{"formula": "Ta-Ru-Fe compound Ta4RuFe3", "sg": "P4/mmm", "xc": "AM05", "remark": "doubtful: it includes the strain energy of another functional's geometry", "ΔH_f [eV per atom]": -0.19}
{"formula": "Sc5PdGa4", "sg": "P4/mmm", "xc": "PET-OMat-S (machine-learned potential)", "ΔH_f [eV per atom]": -0.65}
{"formula": "Ga2Sb2Se3Te3", "sg": "P2/m", "xc": "HSE06+D3(BJ)", "ΔH_f [eV per atom]": -0.25}
{"formula": "rhombohedral BiAlO3", "sg": "R3c", "xc": "RPA@r2SCAN", "ΔH_f [eV per atom]": -2.33}
{"formula": "Pb2STe", "sg": "R3m", "case": "R3m atomic arrangement with 38% mixed pairs", "xc": "HSE", "ΔH_f [eV per atom]": -0.49}
{"formula": "Sn2NbTe4", "sg": "C2/m", "xc": "GGA-PBEsol", "ΔH_f [eV per atom]": -0.18}
{"formula": "Ag4Au5Pd", "sg": "P2/m", "xc": "BEEF-vdW", "remark": "doubtful: it includes the strain energy of another functional's geometry", "ΔH_f [eV per atom]": -0.05}
{"formula": "HfTaS2Te2", "sg": "P3m1", "xc": "SevenNet-0 (machine-learned potential)", "remark": "doubtful: it includes the strain energy of another functional's geometry", "ΔH_f [eV per atom]": -0.94}
{"formula": "manganese silicide Mn5Si2", "sg": "C2/m", "xc": "PET-OMat-S (machine-learned potential)", "ΔH_f [eV per atom]": -0.32}
{"formula": "Zr-Ti-Ag compound Zr2TiAg3", "sg": "P4/mmm", "xc": "GGA-PBEsol", "ΔH_f [eV per atom]": -0.03}
{"formula": "lanthanum diphosphide", "sg": "Fm-3m", "xc": "r²SCAN", "ΔH_f [eV per atom]": -0.38}
{"formula": "Nb-Ir-Co compound NbIr2Co", "sg": "Amm2", "xc": "r²SCAN", "ΔH_f [eV per atom]": -0.45}